DFT results

At the r²SCAN level, KLi4NBr2 (No. 166) (remark: without LO-TO splitting) shows a highest zone-center phonon frequency of 687 cm-1.

According to BEEF-vdW, BaCaLaNbO6 (No. 82) has a highest zone-centre vibration of the computed cell of 733.2 cm⁻¹.